DFT results

| Formula | Space group | Case | Theory | Remark | Result |
|---|---|---|---|---|---|
| tellurium (Te) | R3̄ | - | PET-OMAD-S (machine-learned potential) | - | lowest Γ-point phonon frequency excluding acoustic modes (imaginary reported as negative) 65.46 cm⁻¹ |
| RbSrMg4 | F-43m | - | DFT-PBEsol | - | volume 32.6 Å3/atom |
| YBi₃O₄Se₂ | Amm2 | - | HSE12s | - | theoretical energy band gap 2.14 eV |
| Rh₅Sn | Cmmm | - | DFT-PBEsol | - | density of electronic states g(E) within roughly 0.2 eV on either side of the Fermi level 1.221 states/eV per atom; Voigt–Reuss–Hill shear modulus 108.0 GPa; VRH-averaged elastic modulus E 283.1 GPa; polycrystalline Poisson's ratio ν (Hill average) 0.311; aggregate compressional wave velocity VP 5.691 km/s; speed of sound (shear waves, polycrystal) 2.980 km/s |
| ordered Ti₁.₅Hf₀.₅Cu | P4/mmm | - | PET-OMat-S (machine-learned potential) | without LO-TO splitting | top zone-centre optical mode 223 cm⁻¹ |
| YbIn₂Sb₂ | P3̄m1 | - | DFT-r2SCAN | doubtful | formation energy from the elements -0.39 eV atom⁻¹ |
| Hg₂Ag₃ | C2/m | - | DFT-PBEsol | - | density of electronic states g(E) within roughly 0.2 eV on either side of the Fermi level 0.262 states/eV per atom; Voigt–Reuss–Hill shear modulus 24.73 GPa; VRH-averaged elastic modulus E 68.50 GPa; polycrystalline Poisson's ratio ν (Hill average) 0.385; aggregate compressional wave velocity VP 3.167 km/s; speed of sound (shear waves, polycrystal) 1.371 km/s |
| WAgNi₄ | F4̄3m | - | DFT-PBEsol | - | formation energy from the elements 0.09 eV atom⁻¹ |
| aluminium antimonate (AlSbO₄) | Cmcm | on the lattice of AlAsO4 | TASK | - | theoretical energy band gap 2.90 eV |
| CaLaNi | I4mm | - | rMS-RPBEl | - | formation energy from the elements -0.06 eV atom⁻¹ |
| cubic titanium(IV) oxide | Fm3̄m | - | DFT-r2SCAN | doubtful | lowest Γ-point phonon frequency excluding acoustic modes (imaginary reported as negative) 55.29 cm⁻¹ |
| Y₂SiMoO₈ | I4̄ | +2.4% biaxial strain in the (001) plane | DFT-r2SCAN | - | lattice strain Δd/d0 of the (001) planes -1.840 % |